| crystal | space group | system | theory | result |
|---|---|---|---|---|
| GaAlSbBi | - | thin (11-20)-oriented layer, ca. 9 Å thick, in the ordered crystal's own setting | r2SCAN | calculated band gap 0.77 eV |
| CoNiAl2 | #123 | - | LDA | magnetic moment 0.05 μB/atom |
| Sc3BiO6 | R3 | - | PBEsol0 | calculated band gap 4.85 eV |
| TaNbN | P3m1 | (11-20) surface, 7.8 Å film | PBEsol | work function 3.69 eV |
| (110)-oriented ScPdZnAl surface | #216 | 9.0 Å thick layer | PBE | mean distance to the nearest neighbour 2.674 Å; distance between the film's outermost nuclei 7.745 Å; shortest distance between two atoms 2.646 Å |
| selenium (Se) | #221 | - | rev-vdW-DF2 | density of states within about 0.4 eV of the Fermi level 0.524 states/eV per atom |
| (100)-oriented BaZn2Sn2 surface | #129 | 4.7 Å thick layer | PET-OMat-S (machine-learned potential) | surface energy 0.50 J/m2 |
| Al5PAs4 | Cm | neutral As vacancy (site 1 of 4), 30-atom cell | HSE06 | calculated widest gap near the Fermi level 0.837 eV; calculated gap between filled and empty levels 0.000 eV; largest spin moment on one atom 0.082 μB |